Crystal & Symmetry & Case & Method & Result \\
\hline
Ir & Fm$\bar{3}$m & (111) cleavage with He occupying interstitial sites on the fracture plane, Γ_He = 3.91 nm⁻² (1 per 4 primitive 2D cells), cell charge q = 0, cleaved between atomic planes spaced by 2.22 Å & r2SCAN & traction at a rigid opening displacement of 0.25 Å 19.7 GPa; traction at a rigid opening displacement of 0.45 Å 22.3 GPa; traction at a rigid opening displacement of 0.65 Å 20.4 GPa; traction at a rigid opening displacement of 0.9 Å 16.2 GPa; traction at a rigid opening displacement of 1.4 Å 8.90 GPa; traction at a rigid opening displacement of 2.2 Å 3.05 GPa \\
Cu & Fm$\bar{3}$m & cleavage fracture on a (111) plane decorated with S_Cu substitutional defects, Γ_S = 9.04 nm⁻² (1 per 2 primitive 2D cells), cell charge q = 0, cleaved between atomic planes spaced by 2.06 Å & r2SCAN & traction at a rigid opening displacement of 2.2 Å 1.64 GPa \\
MoSi2 & I4/mmm & cleavage through a sheet of Sn on Si sites in the (001) plane, C11b structure, 2.44 Sn per nm² or 1 per 4 primitive cells of the plane, neutral cell, cut between atomic planes 1.33 Å apart, with Si outermost on both sides & r2SCAN & traction at a rigid opening displacement of 0.25 Å 23.5 GPa; traction at a rigid opening displacement of 0.45 Å 30.0 GPa; traction at a rigid opening displacement of 0.6 Å 31.0 GPa; traction at a rigid opening displacement of 0.65 Å 30.9 GPa; traction at a rigid opening displacement of 0.9 Å 28.0 GPa; traction at a rigid opening displacement of 1.4 Å 16.0 GPa \\